DFT results

NbRu<sub>2</sub> (P6<sub>3</sub>/mmc); r2SCAN; bulk modulus: 264 GPa